DFT results

Cd6Zn4S6Te3Se (#1) by GGA-PBEsol => ρ 5.248 g/cm^3, mean nearest-neighbor separation 2.457 Å, a 7.095 Å, unit cell dimension b 8.302 Å, lattice parameter c 9.358 Å, average distance d_avg from Se to the 4 nearest atoms 2.627 Å
Si3GeP4Br4 (#5) by rev-vdW-DF2 => ρ 3.037 g/cm^3, mean nearest-neighbor separation 2.232 Å, a 7.809 Å, unit cell dimension b 11.47 Å, lattice parameter c 7.469 Å, conventional unit cell angle β 101.1 degrees
Li2Ag2Sn2SbAs3 (#42) by GGA-PBE => ρ 5.442 g/cm^3, mean nearest-neighbor separation 2.681 Å, a 8.967 Å, unit cell dimension b 9.099 Å, lattice parameter c 12.17 Å, average distance d_avg from Sb to the 6 nearest atoms 2.868 Å
CuAg3O2 (R-3m) by GGA-PBE => ρ 6.738 g/cm^3, mean nearest-neighbor separation 1.967 Å, a 6.987 Å, lattice parameter c 7.330 Å, average distance d_avg from Cu to the 2 nearest atoms 1.825 Å, average distance d_avg from Ag to the 2 nearest atoms 2.109 Å